DFT results

Q: What does DFT (PBEsol) give for cleavage fracture on a (0001) plane decorated with Au_Co substitutional defects in Co (P63/mmc) (Au coverage 4.78 atoms nm⁻² or 1 per 4 primitive 1×1 cells, no net cell charge, cleavage through a 1.98 Å interlayer gap)?
A: The energy per unit area to pull the two half-crystals rigidly apart by 2.2 Å is 4.134 J/m2 and the decohesion energy for complete rigid separation is 4.412 J/m2.

Q: What does r2SCAN meta-GGA give for cleavage along the (110) plane of BP (F-43m) (cleaved between atomic layers 1.60 Å apart, each surface terminated by both B and P)?
A: The energy per unit area to pull the two half-crystals rigidly apart by 0.15 Å is 0.197 J/m2, the energy per unit area to pull the two half-crystals rigidly apart by 0.3 Å is 0.673 J/m2, the energy per unit area to pull the two half-crystals rigidly apart by 0.45 Å is 1.294 J/m2, the energy per unit area to pull the two half-crystals rigidly apart by 0.6 Å is 1.972 J/m2, the energy per unit area to pull the two half-crystals rigidly apart by 0.8 Å is 2.868 J/m2 and the energy per unit area to pull the two half-crystals rigidly apart by 1.05 Å is 3.858 J/m2.

Task: estimate the r2SCAN meta-GGA result for cleavage fracture on a (110) plane decorated with Al_Ni substitutional defects in AlNi (Pm-3m) (areal density 2.16 Al nm⁻² (1 in every 4 primitive cells of the plane), uncharged cell, interlayer spacing at the cut 2.02 Å, Ni and Al exposed on both surfaces).
Answer: energy per unit area to pull the two half-crystals rigidly apart by 2.2 Å 3.223 J/m2 and decohesion energy for complete rigid separation 3.438 J/m2

Q: What does r2SCAN meta-GGA give for cleavage fracture on a (100) plane decorated with Li_Cu substitutional defects in Cu (Fm-3m) (Li coverage 3.92 atoms nm⁻² or 1 per 4 primitive 1×1 cells, no net cell charge, cleavage through a 1.79 Å interlayer gap)?
A: The energy per unit area to pull the two half-crystals rigidly apart by 2.2 Å is 2.876 J/m2 and the decohesion energy for complete rigid separation is 3.224 J/m2.

Q: What does r2SCAN meta-GGA give for decohesion at a (10-10) layer of vanadium atoms substituting for tantalum in TaN (P-6m2) (WC-type, 1/4 V per primitive surface cell (2.95 per nm²), neutral, cleavage plane between layers spaced 1.70 Å, one side N-terminated, the other Ta-terminated) (remark: r2SCAN probably overstates the clean faces' magnetism)?
A: The energy per unit area to pull the two half-crystals rigidly apart by 2.2 Å is 6.126 J/m2 and the decohesion energy for complete rigid separation is 6.519 J/m2.

Task: estimate the r2SCAN meta-GGA result for cleavage on the (100) plane of IrSi (Pnma) (MnP-type structure, axes b < a < c, cut between atomic planes 0.76 Å apart, with Si outermost on both sides).
Answer: energy per unit area to pull the two half-crystals rigidly apart by 1.05 Å 3.675 J/m2, energy per unit area to pull the two half-crystals rigidly apart by 1.4 Å 4.543 J/m2, energy per unit area to pull the two half-crystals rigidly apart by 1.9 Å 5.193 J/m2, energy per unit area to pull the two half-crystals rigidly apart by 2.6 Å 5.531 J/m2, energy per unit area to pull the two half-crystals rigidly apart by 3.6 Å 5.678 J/m2 and decohesion energy for complete rigid separation 5.729 J/m2

Q: What does r2SCAN meta-GGA give for cleavage along the (100) plane of Mo2C (Pbcn) (ζ-Fe2N type, a < c < b, in-plane cut sharing one layer's atoms between the two slabs, C/C terminations) (remark: this cut was chosen for its relaxed work, and a flat one may break fewer bonds)?
A: The energy per unit area to pull the two half-crystals rigidly apart by 1.4 Å is 5.338 J/m2, the energy per unit area to pull the two half-crystals rigidly apart by 1.9 Å is 6.345 J/m2, the energy per unit area to pull the two half-crystals rigidly apart by 2.6 Å is 6.872 J/m2, the energy per unit area to pull the two half-crystals rigidly apart by 3.6 Å is 7.069 J/m2 and the decohesion energy for complete rigid separation is 7.124 J/m2.